Relaxed structures from a DFT study of interstitial Ag at the Cd core of the 30° Shockley partial in CdTe (F-43m)

They can include metastable forms and reference structures, such as a clean host or a free molecule. Learned potentials proposed many of the starting structures, and made any amorphous part.

Carriers that the clean core traps (288 Cd and 288 Te atoms, charge -1), relaxed in r2SCAN:
576
Lattice="24.8616 -22.7179 1.0841 23.4425 22.7179 -1.3517 0 0 18.5481" pbc="T T T"
Cd 33.179 11.872 -0.666
Te 30.519 10.887 -0.551
Cd 17.086 11.753 -0.552
Te 17.123 14.615 -0.551
Te 19.813 7.054 -0.49
Te 27.887 7.087 -0.455
Cd 30.543 8.061 -0.529
Te 22.479 10.843 -0.488
Cd 25.154 11.8 -0.489
Te 25.174 14.64 -0.464
Cd 19.814 15.553 -0.473
Cd 27.851 15.613 -0.506
Cd 27.958 4.255 -0.359
Cd 22.487 7.998 -0.449
Te 19.88 18.405 -0.391
Te 27.897 18.445 -0.421
Cd 22.575 19.371 -0.372
Te 30.877 -0.51 -0.131
Cd 17.448 0.373 -0.056
Cd 25.519 0.467 -0.138
Cd 33.489 0.514 -0.127
Te 20.356 -4.252 0.127
Cd 31.102 -3.351 0.107
Cd 23.015 -3.312 0.059
Te 36.621 -4.214 0.205
Te 17.765 -8.036 0.344
Cd 36.6 -7.099 0.324
Cd 15.045 -3.247 0.344
Cd 12.418 -7.075 0.614
Cd 39.331 -3.389 0.606
Te 9.739 -8.032 0.731
Te 12.4 -4.28 0.69
Cd 7.136 -3.281 0.848
Te 39.591 -0.509 0.906
Te 47.587 -0.501 0.854
Cd 44.94 0.466 0.915
Te 7.234 -0.449 0.964
Cd 4.599 0.501 1.086
Te 4.871 3.334 1.325
Cd 7.594 4.253 1.336
Cd 39.952 4.377 1.321
Te 7.654 7.106 1.441
Te 39.928 7.18 1.407
Cd 37.231 0.758 1.562
Te 13.118 3.176 1.616
Te 37.251 3.514 1.636
Cd 10.373 7.977 1.553
Cd 34.537 8.132 1.627
Te 34.532 10.942 1.643
Cd 13.07 11.782 1.642
Te 15.762 7.031 1.735
Cd 15.777 4.165 1.784
Te 31.9 7.117 1.786
Cd 18.441 7.971 1.821
Te 18.444 10.829 1.773
Te 26.505 10.864 1.829
Cd 21.124 11.773 1.828
Cd 29.173 11.834 1.772
Te 21.156 14.622 1.846
Te 29.182 14.663 1.805
Te 21.266 3.299 1.936
Cd 31.937 4.295 1.869
Te 23.859 7.077 1.876
Cd 26.527 8.029 1.861
Cd 23.838 15.58 1.858
Te 23.896 18.422 1.941
Cd 26.581 19.401 1.906
Cd 13.592 0.306 1.984
Te 29.311 3.292 1.967
Cd 23.931 4.238 1.97
Te 26.875 -0.491 2.19
Te 34.87 -0.506 2.203
Cd 21.509 0.471 2.174
Cd 29.524 0.466 2.173
Te 18.873 -0.487 2.258
Cd 24.399 -18.446 2.441
Te 24.38 -4.257 2.382
Te 32.494 -4.269 2.441
Cd 27.05 -3.326 2.373
Te 21.714 -19.422 2.514
Te 24.471 -15.609 2.528
Cd 27.159 -14.659 2.5
Te 27.176 -11.816 2.524
Cd 29.864 -10.887 2.539
Te 21.782 -8.028 2.542
Te 29.85 -8.038 2.494
Cd 24.454 -7.091 2.484
Cd 35.186 -3.375 2.489
Cd 19.008 -3.31 2.452
Cd 19.174 -14.617 2.622
Te 35.245 -11.872 2.621
Cd 21.822 -10.855 2.568
Cd 32.539 -7.131 2.55
Te 16.371 -4.287 2.628
Te 19.146 -11.799 2.666
Te 37.946 -8.061 2.656
Cd 16.421 -7.096 2.672
Cd 13.772 -10.85 2.848
Cd 40.644 -7.162 2.849
Te 13.754 -8.041 2.914
Te 40.7 -4.294 2.923
Cd 43.413 -3.371 3.014
Cd 11.124 -3.278 3.036
Cd 8.412 -7.075 3.058
Te 8.44 -4.257 3.148
Te 43.592 -0.52 3.223
Cd 40.979 0.511 3.23
Te 11.189 -0.475 3.332
Cd 8.58 0.534 3.263
Te 3.266 -0.475 3.397
Cd 0.618 0.48 3.449
Te 41.183 3.316 3.624
Te 8.949 3.343 3.662
Cd 38.589 8.119 3.739
Cd 11.719 4.175 3.865
Te 11.701 7.042 3.896
Te 35.902 7.215 3.936
Cd 35.856 4.419 3.968
Cd 14.398 7.949 4.049
Te 14.408 10.824 3.975
Cd 33.18 11.875 3.971
Te 17.212 3.278 4.146
Cd 30.543 8.062 4.107
Te 22.48 10.848 4.149
Te 30.52 10.888 4.085
Cd 17.091 11.759 4.088
Cd 25.156 11.803 4.149
Te 17.125 14.62 4.087
Cd 27.852 15.614 4.131
Te 33.286 3.32 4.195
Cd 19.88 4.219 4.244
Te 19.817 7.066 4.153
Te 27.888 7.087 4.18
Cd 22.493 8.004 4.191
Te 25.175 14.642 4.173
Cd 19.816 15.554 4.166
Te 19.881 18.405 4.247
Te 27.898 18.447 4.213
Te 25.304 3.297 4.299
Cd 27.957 4.255 4.277
Cd 22.575 19.371 4.267
Te 14.904 -0.506 4.494
Te 22.873 -0.482 4.501
Te 30.876 -0.509 4.507
Cd 25.522 0.468 4.497
Cd 33.489 0.513 4.511
Cd 17.524 0.468 4.58
Cd 28.408 -18.444 4.733
Te 28.42 -4.264 4.702
Cd 23.023 -3.312 4.697
Cd 31.1 -3.349 4.743
Te 25.71 -19.404 4.754
Cd 20.426 -18.435 4.839
Te 28.49 -15.6 4.816
Cd 31.191 -14.674 4.848
Cd 25.833 -10.873 4.841
Te 25.806 -8.034 4.805
Cd 28.485 -7.108 4.806
Te 20.368 -4.261 4.77
Te 36.62 -4.217 4.842
Te 20.47 -15.607 4.932
Cd 23.151 -14.649 4.851
Te 23.152 -11.815 4.883
Te 31.213 -11.821 4.861
Cd 33.915 -10.922 4.941
Te 33.915 -8.053 4.877
Cd 20.433 -7.085 4.865
Cd 15.027 -3.283 4.945
Cd 17.803 -10.859 4.994
Te 17.77 -8.043 4.985
Cd 36.599 -7.101 4.959
Te 15.122 -11.787 5.154
Cd 39.33 -3.39 5.243
Cd 12.42 -7.085 5.25
Te 12.395 -4.281 5.35
Te 9.738 -8.029 5.37
Cd 7.139 -3.286 5.477
Te 39.592 -0.509 5.542
Te 47.584 -0.501 5.493
Te 7.249 -0.452 5.588
Cd 44.938 0.466 5.552
Cd 4.612 0.502 5.721
Cd 12.498 0.302 5.831
Te 4.882 3.333 5.962
Cd 7.61 4.248 5.994
Cd 39.953 4.377 5.959
Te 39.929 7.18 6.044
Te 7.66 7.102 6.086
Cd 37.234 0.758 6.205
Te 13.035 3.167 6.184
Cd 10.382 7.957 6.236
Te 37.252 3.514 6.273
Cd 34.537 8.133 6.263
Te 34.533 10.943 6.28
Cd 13.065 11.788 6.28
Cd 15.745 4.071 6.441
Te 15.739 6.967 6.376
Te 31.9 7.117 6.423
Te 18.435 10.809 6.411
Cd 29.173 11.831 6.409
Te 29.178 14.659 6.443
Cd 31.936 4.295 6.506
Te 23.863 7.078 6.513
Cd 18.408 7.946 6.461
Cd 26.531 8.028 6.498
Te 26.505 10.864 6.466
Cd 21.115 11.762 6.466
Te 21.153 14.614 6.483
Cd 23.835 15.577 6.496
Cd 26.584 19.399 6.543
Te 21.274 3.298 6.578
Te 29.31 3.293 6.603
Cd 23.937 4.239 6.609
Te 23.898 18.42 6.578
Te 26.872 -0.491 6.829
Te 34.871 -0.505 6.84
Cd 21.52 0.469 6.808
Cd 29.521 0.466 6.812
Te 18.883 -0.481 6.89
Te 24.381 -4.256 7.023
Cd 27.05 -3.325 7.012
Te 21.712 -19.422 7.15
Cd 24.397 -18.445 7.078
Cd 27.157 -14.657 7.135
Te 29.85 -8.037 7.129
Cd 24.454 -7.09 7.122
Te 32.493 -4.268 7.075
Cd 35.186 -3.376 7.125
Cd 18.992 -3.308 7.072
Te 24.47 -15.608 7.163
Te 27.175 -11.815 7.159
Cd 21.823 -10.855 7.207
Cd 29.863 -10.886 7.174
Te 21.782 -8.028 7.184
Cd 32.539 -7.129 7.181
Cd 19.175 -14.617 7.26
Te 35.247 -11.885 7.271
Te 19.147 -11.8 7.306
Te 37.945 -8.058 7.294
Cd 16.421 -7.08 7.301
Te 16.357 -4.276 7.258
Cd 13.772 -10.847 7.484
Cd 40.643 -7.16 7.487
Te 13.757 -8.038 7.553
Te 40.699 -4.293 7.561
Cd 8.407 -7.077 7.699
Cd 43.411 -3.371 7.651
Cd 11.084 -3.218 7.666
Te 8.425 -4.262 7.787
Te 43.591 -0.52 7.861
Cd 8.645 0.428 7.903
Cd 40.979 0.511 7.868
Te 3.271 -0.476 8.028
Cd 0.622 0.479 8.083
Te 11.234 -0.487 8.158
Te 8.931 3.281 8.31
Te 41.183 3.316 8.262
Cd 38.589 8.121 8.375
Cd 11.703 4.032 8.523
Te 11.71 6.947 8.549
Cd 35.856 4.42 8.604
Te 35.902 7.217 8.572
Te 14.402 10.812 8.607
Cd 33.179 11.872 8.608
Cd 14.38 7.938 8.672
Cd 30.543 8.061 8.745
Te 30.52 10.887 8.723
Cd 17.086 11.753 8.721
Te 17.123 14.615 8.723
Te 17.2 3.227 8.791
Te 33.286 3.32 8.831
Te 19.813 7.054 8.784
Te 27.888 7.087 8.819
Cd 22.487 7.998 8.825
Te 22.479 10.843 8.786
Cd 25.154 11.8 8.785
Te 25.174 14.64 8.81
Cd 19.814 15.552 8.801
Cd 27.851 15.613 8.768
Te 25.306 3.296 8.938
Cd 19.852 4.203 8.873
Cd 27.958 4.255 8.915
Te 19.88 18.404 8.883
Te 27.897 18.445 8.853
Cd 22.575 19.371 8.902
Te 14.864 -0.558 8.961
Te 22.869 -0.481 9.144
Te 30.876 -0.51 9.144
Cd 25.519 0.467 9.137
Cd 33.488 0.513 9.147
Cd 17.448 0.373 9.218
Te 28.421 -4.265 9.339
Cd 23.015 -3.312 9.334
Te 25.71 -19.404 9.389
Cd 28.408 -18.445 9.365
Te 25.807 -8.035 9.443
Cd 28.487 -7.109 9.443
Te 20.356 -4.252 9.401
Cd 31.101 -3.351 9.381
Cd 20.426 -18.437 9.477
Te 28.485 -15.6 9.451
Cd 23.153 -14.65 9.489
Cd 31.183 -14.668 9.481
Te 23.154 -11.817 9.521
Te 31.211 -11.816 9.496
Cd 25.834 -10.874 9.479
Te 33.913 -8.041 9.512
Cd 20.428 -7.076 9.503
Te 36.62 -4.214 9.479
Te 20.471 -15.608 9.57
Cd 17.802 -10.852 9.63
Cd 33.909 -10.906 9.571
Te 17.766 -8.036 9.619
Cd 36.6 -7.099 9.598
Cd 15.045 -3.247 9.618
Te 15.122 -11.786 9.79
Cd 12.418 -7.075 9.888
Cd 39.33 -3.389 9.88
Te 9.739 -8.032 10.005
Te 12.4 -4.28 9.964
Cd 7.136 -3.281 10.122
Te 47.587 -0.501 10.128
Te 39.591 -0.508 10.18
Te 7.233 -0.449 10.238
Cd 44.941 0.466 10.188
Cd 4.598 0.501 10.36
Te 4.871 3.333 10.599
Cd 7.594 4.253 10.61
Cd 39.952 4.378 10.596
Te 7.654 7.106 10.715
Te 39.928 7.18 10.681
Cd 37.231 0.758 10.837
Cd 10.373 7.977 10.828
Te 13.118 3.176 10.89
Te 37.251 3.514 10.909
Cd 34.537 8.132 10.901
Te 34.532 10.942 10.918
Cd 13.07 11.782 10.916
Te 15.762 7.031 11.009
Te 18.444 10.829 11.047
Cd 29.173 11.834 11.046
Cd 15.777 4.165 11.058
Cd 31.937 4.295 11.143
Te 31.9 7.116 11.06
Cd 18.441 7.971 11.095
Cd 26.527 8.029 11.135
Te 26.505 10.864 11.103
Cd 21.124 11.773 11.102
Te 21.156 14.622 11.12
Te 29.182 14.663 11.08
Cd 23.838 15.58 11.132
Te 21.266 3.299 11.21
Te 29.311 3.292 11.241
Cd 23.931 4.238 11.244
Te 23.859 7.077 11.15
Te 23.896 18.422 11.214
Cd 26.581 19.401 11.18
Cd 13.592 0.306 11.258
Cd 21.509 0.471 11.448
Cd 29.524 0.466 11.449
Te 18.873 -0.487 11.532
Te 26.875 -0.491 11.465
Te 34.869 -0.505 11.477
Cd 27.05 -3.326 11.647
Cd 24.399 -18.445 11.715
Te 24.38 -4.257 11.656
Te 32.493 -4.269 11.715
Cd 19.008 -3.31 11.726
Te 21.714 -19.422 11.787
Te 24.471 -15.609 11.802
Cd 27.159 -14.659 11.774
Te 27.176 -11.816 11.798
Cd 21.822 -10.855 11.842
Cd 29.864 -10.887 11.813
Te 21.782 -8.028 11.816
Te 29.85 -8.038 11.768
Cd 24.454 -7.091 11.758
Cd 32.539 -7.131 11.824
Cd 35.185 -3.375 11.762
Cd 19.174 -14.617 11.896
Te 35.245 -11.872 11.895
Te 19.146 -11.799 11.94
Te 37.946 -8.061 11.931
Cd 16.421 -7.096 11.946
Te 16.371 -4.287 11.902
Cd 13.772 -10.85 12.122
Cd 40.644 -7.162 12.123
Te 13.754 -8.04 12.189
Te 40.7 -4.295 12.196
Cd 8.412 -7.075 12.332
Cd 43.413 -3.371 12.288
Cd 11.124 -3.278 12.31
Te 8.44 -4.257 12.422
Te 43.592 -0.52 12.497
Cd 8.579 0.534 12.537
Cd 40.98 0.511 12.504
Te 11.189 -0.475 12.606
Te 3.266 -0.475 12.671
Cd 0.618 0.48 12.723
Te 8.949 3.343 12.936
Te 41.183 3.317 12.898
Cd 38.589 8.12 13.013
Cd 11.719 4.175 13.139
Cd 35.857 4.419 13.242
Te 11.701 7.042 13.17
Te 35.903 7.215 13.21
Te 14.408 10.824 13.249
Cd 33.18 11.875 13.245
Cd 14.398 7.949 13.323
Te 17.212 3.278 13.42
Te 19.817 7.066 13.427
Cd 30.543 8.062 13.381
Te 22.48 10.848 13.424
Te 30.52 10.888 13.359
Cd 17.091 11.759 13.362
Cd 25.156 11.803 13.423
Te 17.125 14.62 13.362
Te 25.175 14.642 13.447
Cd 19.816 15.554 13.44
Cd 27.852 15.614 13.405
Te 33.287 3.319 13.469
Cd 19.88 4.219 13.518
Te 27.888 7.087 13.455
Cd 22.492 8.004 13.465
Te 19.881 18.406 13.521
Te 27.898 18.447 13.487
Cd 22.575 19.371 13.54
Te 25.305 3.297 13.573
Cd 27.957 4.255 13.551
Te 14.904 -0.506 13.768
Te 22.873 -0.482 13.775
Te 30.877 -0.509 13.782
Cd 25.522 0.468 13.771
Cd 33.491 0.513 13.787
Cd 17.524 0.469 13.854
Te 25.71 -19.404 14.028
Cd 28.408 -18.444 14.007
Te 20.368 -4.261 14.044
Te 28.42 -4.264 13.976
Cd 23.023 -3.312 13.971
Cd 31.1 -3.349 14.018
Cd 20.426 -18.435 14.113
Te 28.49 -15.6 14.09
Cd 31.191 -14.674 14.122
Cd 23.152 -14.649 14.125
Te 31.213 -11.821 14.135
Cd 25.833 -10.873 14.115
Te 25.806 -8.034 14.08
Cd 20.433 -7.085 14.139
Cd 28.485 -7.108 14.08
Te 36.62 -4.216 14.116
Te 20.47 -15.607 14.206
Te 23.152 -11.815 14.157
Cd 33.915 -10.922 14.215
Te 33.915 -8.053 14.151
Cd 36.599 -7.101 14.233
Cd 15.027 -3.283 14.219
Cd 17.803 -10.859 14.268
Te 17.77 -8.043 14.259
Te 15.122 -11.787 14.428
Cd 12.42 -7.085 14.525
Cd 39.331 -3.394 14.517
Te 9.738 -8.029 14.644
Te 12.395 -4.281 14.624
Cd 7.139 -3.286 14.751
Te 39.596 -0.513 14.817
Te 47.584 -0.501 14.767
Cd 44.937 0.466 14.827
Te 7.249 -0.452 14.862
Cd 4.612 0.502 14.995
Cd 12.498 0.302 15.105
Te 4.882 3.333 15.236
Cd 39.952 4.377 15.233
Cd 7.61 4.248 15.268
Te 39.929 7.18 15.318
Te 7.66 7.101 15.36
Cd 37.239 0.756 15.475
Te 13.035 3.167 15.458
Te 37.252 3.513 15.548
Cd 10.382 7.957 15.51
Cd 34.537 8.133 15.537
Te 15.739 6.968 15.65
Te 34.533 10.943 15.554
Cd 13.065 11.787 15.554
Cd 15.745 4.071 15.715
Te 31.9 7.117 15.697
Cd 18.409 7.946 15.735
Te 18.435 10.809 15.685
Te 26.505 10.864 15.74
Cd 21.115 11.762 15.74
Cd 29.173 11.831 15.683
Te 29.178 14.659 15.717
Cd 31.936 4.296 15.78
Te 23.863 7.078 15.787
Cd 26.531 8.029 15.772
Te 21.153 14.614 15.757
Cd 23.835 15.577 15.77
Cd 26.584 19.399 15.817
Te 21.274 3.298 15.852
Te 29.31 3.293 15.877
Cd 23.937 4.239 15.882
Te 23.898 18.42 15.852
Te 26.872 -0.491 16.102
Te 34.875 -0.503 16.116
Cd 21.52 0.469 16.081
Cd 29.521 0.466 16.086
Te 18.883 -0.481 16.164
Te 24.381 -4.256 16.297
Te 32.494 -4.267 16.349
Cd 18.992 -3.308 16.346
Cd 27.05 -3.325 16.286
Te 21.712 -19.422 16.423
Cd 24.397 -18.445 16.351
Te 24.47 -15.608 16.437
Cd 27.157 -14.657 16.409
Te 27.175 -11.815 16.433
Cd 29.863 -10.886 16.448
Te 29.85 -8.037 16.404
Cd 24.454 -7.09 16.396
Cd 35.187 -3.374 16.4
Cd 19.175 -14.617 16.534
Te 35.247 -11.885 16.545
Cd 21.823 -10.855 16.481
Te 21.782 -8.028 16.458
Cd 32.539 -7.127 16.455
Te 16.357 -4.276 16.532
Te 19.147 -11.8 16.58
Te 37.945 -8.058 16.568
Cd 16.421 -7.08 16.575
Cd 13.773 -10.847 16.758
Te 13.757 -8.038 16.827
Cd 40.643 -7.161 16.761
Te 40.7 -4.294 16.835
Cd 43.411 -3.369 16.925
Cd 11.084 -3.218 16.94
Cd 8.407 -7.077 16.973
Te 8.426 -4.262 17.061
Te 43.591 -0.518 17.136
Cd 40.977 0.512 17.143
Cd 8.645 0.428 17.177
Te 3.271 -0.476 17.302
Te 11.234 -0.487 17.432
Cd 0.622 0.48 17.357
Te 41.184 3.317 17.535
Te 8.931 3.281 17.584
Cd 38.589 8.121 17.649
Cd 11.703 4.032 17.797
Te 11.71 6.947 17.823
Te 35.902 7.216 17.846
Cd 35.856 4.419 17.878
Cd 14.38 7.938 17.946
Te 14.402 10.812 17.881
Te 17.2 3.227 18.065
Te 33.286 3.32 18.106
Cd 19.852 4.203 18.147
Te 14.864 -0.558 18.235
Te 25.306 3.296 18.212
Te 22.868 -0.481 18.418
Cd 28.408 -18.445 18.639
Te 28.422 -4.265 18.614
Te 25.71 -19.404 18.663
Te 28.485 -15.6 18.725
Te 25.807 -8.035 18.717
Cd 28.487 -7.109 18.717
Cd 20.428 -18.437 18.751
Te 20.471 -15.608 18.844
Cd 23.153 -14.651 18.763
Cd 31.183 -14.668 18.755
Te 23.154 -11.817 18.795
Te 31.211 -11.816 18.77
Cd 25.834 -10.874 18.753
Cd 33.909 -10.905 18.845
Te 33.913 -8.041 18.786
Cd 20.428 -7.076 18.777
Cd 17.801 -10.852 18.904
Te 15.122 -11.786 19.065
